{"compound": "short-circuited LaNiO3/KNbO3/LaNiO3 (001) capacitor with a tetragonal P4mm film and LaO-terminated electrodes", "system": "17 cation planes thick, ending in NbO2, cubic perovskite LaNiO3 strained to fit the film, started as one domain, polarity named as it started, at the interface that the polarization points toward", "method": "r²SCAN+rVV10", "remark": "not checked against measurements; the film split into two opposed domains, so its polarization and field are only means", "areal density of contacts between niobium in the film and oxygen in the electrode [per nm²]": 6.3, "shortest Nb(film)–O(electrode) distance [angstrom]": 1.99, "mean contact distance d(Nb_film–O_electrode) [angstrom]": 1.99, "areal density of contacts between oxygen in the film and lanthanum in the electrode [per nm²]": 25.4, "shortest O(film)–La(electrode) distance [angstrom]": 2.87, "mean contact distance d(O_film–La_electrode) [angstrom]": 2.87}